With optB88-vdW//rev-vdW-DF2, we obtain for N2O* → N2* + O* on Cp-precovered Mo(110) (2.3 Cp/nm²) (in-plane cell area 1.75 nm²) (remark: the same calculation in rev-vdW-DF2 missed its lab check on clean surfaces' barriers; an adsorbed state may be short-lived; it may split as it lands) an activation energy from the adsorbed reactant of 0.01 eV.